When nitrogen at an interstitial site (N_i) in FeCo7 (No. 225) is calculated with r2SCAN meta-GGA, the single-atom nitrogen binding energy in the host is -0.88 eV, the volume change on inserting one N atom is 6.1 Å3 and the net spin moment change of the simulation cell after inserting one nitrogen atom is -0.68 Bohr magnetons. We ran r2SCAN meta-GGA on interstitial N in monoclinic Nb6C5 (C2/m) and found that its single-atom nitrogen binding energy in the host is 0.97 eV, its volume change on inserting one N atom is -0.1 Å3 and its net spin moment change of the simulation cell after inserting one nitrogen atom is 0.00 Bohr magnetons. When interstitial N in TiMoAl6 (P4/mmm) is calculated with r2SCAN meta-GGA, the single-atom nitrogen binding energy in the host is 0.18 eV, the volume change on inserting one N atom is 5.1 Å3 and the net spin moment change of the simulation cell after inserting one nitrogen atom is 0.00 Bohr magnetons. When interstitial N in Fe5Ge (P-3m1) is calculated with r2SCAN meta-GGA, the single-atom nitrogen binding energy in the host is -0.61 eV, the volume change on inserting one N atom is 5.3 Å3 and the net spin moment change of the simulation cell after inserting one nitrogen atom is -1.06 Bohr magnetons.